First-principles data

crystal  space group  case  method  remark  change in oxygen 1s binding energy from its perfect-crystal value [eV]  O 1s initial-state CLS vs. defect-free bulk [eV]
alpha-quartz SiO2  P3221  Ge on Si's site next to a vacancy of O, charge +2, atom: O with 1 Si at 1.68 Å and 1 Ge at 1.69 Å, 1.7 Å from the defect  r2SCAN ΔSCF  such values missed their lab check; an unsure alignment  2.40  3.06